reaction Ru(chd)(CO)2* → Ru(CO)2* + chd* on Ru(0001), chd: 1,3-cyclohexadiene; rev-vdW-DF2 (remark: this method missed its lab check; DFT didn't follow the whole path; the saddle is mainly another motion than the bond's breaking); intrinsic activation energy of the surface step, from the adsorbed reactant 1.35 eV
reaction Al(N(CH3)2)(CH3)* → Al(CH3)* + N(CH3)2* on Mo(110); RPBE//rev-vdW-DF2; intrinsic activation energy of the surface step, from the adsorbed reactant 0.29 eV
the reaction BH2F* → BH2* + F* on Rh(111); RPBE//rev-vdW-DF2 (remark: the path may rise further; only an estimate, as no saddle converged); intrinsic activation energy of the surface step, from the adsorbed reactant 0.01 eV; TS energy vs. gas-phase reactant 0.04 eV
dissociation step *SiH(CH₃)₂ → *SiHCH₃ + *CH₃ on the (111) facet of Ir; r2SCAN+rVV10//rev-vdW-DF2 (remark: the same calculation in rev-vdW-DF2 missed its lab check; the path may rise further; only an estimate, as no saddle converged; a reactant or product has no intact minimum; further bonds break past the saddle); intrinsic activation energy of the surface step, from the adsorbed reactant 0.09 eV
the reaction cyclo[CCCHCHCH]* → CCHCHCHC* on Al/Ni-terminated NiAl(110); RPBE//rev-vdW-DF2; intrinsic activation energy of the surface step, from the adsorbed reactant 0.78 eV
dissociation of SiF₂I* into SiF₂* and I* on Si-terminated hexagonal MoSi₂(101̄1); rev-vdW-DF2 (remark: this method missed its lab check; the surface itself rearranges); intrinsic activation energy of the surface step, from the adsorbed reactant 0.33 eV
COH(a) → CO(a) + H(a) on RhAl(110)-Al/Rh; RPBE//rev-vdW-DF2; intrinsic activation energy of the surface step, from the adsorbed reactant 0.88 eV
formation of Ta(HCl)(NH₂)Cl* from Ta(NH₃)Cl₂* on the N-terminated (101̄1) facet of ε-phase TaN; rev-vdW-DF2 (remark: this method missed its lab check; further bonds break past the saddle); intrinsic activation energy of the surface step, from the adsorbed reactant 1.91 eV